Computed values

Q: What does r2SCAN+U give for Cr1 O6 Sc3 (R$\bar{3}$)?
A: The closest Cr–O contact distance is 1.97 Å and the closest Sc–O contact distance is 2.05 Å.

Q: What does r2SCAN give for Bi1 La2 O5 (C2)?
A: The closest Bi–O contact distance is 2.12 Å and the closest La–O contact distance is 2.26 Å.